First-principles data

ωB97M-V/SMD//B3LYP-D4 with no outer waters predicts that the aqueous conversion of [NbO2(OH)3]²⁻ (distorted trigonal bipyramidal, singlet) to [NbO3(OH)]²⁻ (tetrahedral, singlet) (balanced with H2O(l)) (remark: not checked against measurements) has a standard Gibbs free energy change at 25 °C of 16.8 kJ/mol.
rev-vdW-DF2//r²SCAN+rVV10 gives the reaction Mo(NtBu)2(NMe2)2 → Mo(NtBu)2(NMe2)* + NMe2* (Mo(NtBu)2(NMe2)2 = bis(tert-butylimido)bis(dimethylamido)molybdenum) at a full inhibitor layer of butanal (bound by butanal → C4H7O* + ½ H2; 5.9 per nm²) on pristine Mo(110) (1.54 nm² surface unit cell) (remark: not checked against measurements; a structure isn't fully relaxed; from a constrained structure, not a true saddle) a transition-state energy referenced to the reactants at infinite separation of 4.79 eV, an activation barrier from the adsorbed state of 5.40 eV and a shift of the transition-state energy by the inhibitor, inhibited less uninhibited surface, each at its best site of 8.81 eV.
r²SCAN+rVV10 predicts that TiCl4 on mono-Cl-terminated Ge(100)-(2×1), both dimer atoms carrying one Cl each (molecular adsorption, coverage 0.78 nm⁻²) has a shortest adsorbate-surface Ti(ads)···Cl(surf) contact (non-bonded) of 3.76 angstrom and a maximum change in Ti–Cl bond length upon adsorption of 0.005 angstrom.
HSE06 hybrid DFT gives Cu on Al's site in In3AlAs4 (P-43m) (an ordered alloy) (remark: may be too deep; this method missed its lab check on levels) a zero-phonon transition energy for hole capture by the q = -2 defect of 0.64 eV, a lattice relaxation energy for hole capture by the -2 charge state of 0.12 eV, an average vibrational quantum for hole capture by a center of charge -2 of 17 meV, a lower bound on the electron–phonon coupling strength (Huang–Rhys S) for hole capture at defect charge -2 of 6.9, a classical hole capture barrier (q = -2) of 0.59 eV and a luminescence peak if a centre of charge -2 captures a hole radiatively of 0.52 eV.
HSE06 at r²SCAN's lattice predicts that a C_i-N_i pair in diamond cubic Si (Fd-3m, cubic) (defect charge -1, Cs point symmetry) has an average distance between the defect N and its 3 neighbouring Si atoms in a supercell of 64 lattice sites sampled at a single k-point of 1.739 angstrom and an average distance between the defect C and its 3 neighbouring Si atoms in a supercell of 64 lattice sites sampled at a single k-point of 1.775 angstrom.
r2SCAN meta-GGA gives Al-terminated CsCl-type NiAl(100) with 7.6 C atoms per nm², deposited at random and annealed (averaged over 2 configurations, surface cell area 131 Å²) a mean Al–C bond distance across the interface between added atoms and substrate of 2.00 angstrom and a mean Ni–C bond distance across the interface between added atoms and substrate of 2.12 angstrom.
r²SCAN on HSE06 geometries gives a B_Si-N_O pair in α-quartz SiO2 (P3221, trigonal) (charge +1, spin 1/2, about C1 symmetry, nucleus: O with 1 N at 1.33 Å and 1 Si at 1.75 Å, 1.33 Å from the atom with the most spin) (remark: in a test radical the isotropic part was over 25% off the all-electron value) a ¹⁷O A_iso of -50.2 MHz and an A_dip(¹⁷O) (A∥ = A_iso + 2A_dip) of -47.3 MHz.
PBEsol (partly with r²SCAN force constants) + T-matrix and Boltzmann transport gives Nb_C in cubic diamond (C) (charge state +1, off-center Nb, free-carrier scattering neglected, defect concentration 1×10²⁰ cm⁻³) (remark: the same calculation in r2SCAN missed its lab check on dopants that give free carriers; from a small supercell, whose images affect the defect strongly) a mean inverse phonon lifetime at 4 THz from defect-induced force-constant changes alone of 0.42 ns⁻¹, a mean inverse phonon lifetime at 6 THz from defect-induced force-constant changes alone of 2.2 ns⁻¹, a mean inverse phonon lifetime at 8 THz from defect-induced force-constant changes alone of 7.8 ns⁻¹, a mean inverse phonon lifetime at 12 THz from defect-induced force-constant changes alone of 72 ns⁻¹, a mean inverse phonon lifetime at 16 THz from defect-induced force-constant changes alone of 190 ns⁻¹ and a mean inverse phonon lifetime at 24 THz from defect-induced force-constant changes alone of 140 ns⁻¹.
HSE06 + one-dimensional multiphonon theory gives a V_C-V_Si pair in 4H-SiC (P63mc, hexagonal) (h site of Si, k site of C, net magnetization 2 μB in the 0 charge state and 1 μB in the -1 charge state, -1 charge state in a metastable structure) (remark: the spin is unsure; from an extrapolated curve; other routes probably dominate; such values missed their lab check badly, and real capture can be far faster) an electron-capture cross section of the 0 charge state at room temperature, direct multiphonon process of 8e-19 cm², an electron-capture cross section of the 0 charge state at 150 K, direct multiphonon process of 6e-19 cm², an electron-capture cross section of the 0 charge state at 450 K, direct multiphonon process of 1.5e-18 cm², a C_n (300 K, direct multiphonon capture, defect charge q = 0 before capture) of 1.6e-11 cm³/s and an activation energy of the electron capture cross-section near 300 K, charge state 0 of 0.03 eV.
TASK on r²SCAN+rVV10 geometries gives tetragonal (P4mm) PbTiO3(001) sandwiched between short-circuited Pt(001) electrodes (9 cation planes thick, ending in TiO2, fcc Pt strained to fit the film, abrupt single-domain model) (remark: not checked against measurements; the film is so thin that its interfaces distort its middle; a band edge is near the Fermi level in r2SCAN+rVV10, so carriers may spill into the film) an out-of-plane electric field E_film (negative if opposed to the polarization P) of -4.3 MV/cm.
ωB97M-V//ωB97X-D3(BJ) predicts that gaseous IrCp(thf) (name: (cyclopentadienyl)(tetrahydrofuran)iridium) (remark: a ground state's spin is unsure) has a ground-state spin multiplicity (2S + 1) of 3.
HSE06 hybrid DFT gives an adatom of Na on free-standing monolayer InSe a favored charge state with the Fermi energy at the gap centre of 1 e, a largest stable q (signed) of 1 e and a most negative stable charge state of 0.00 e.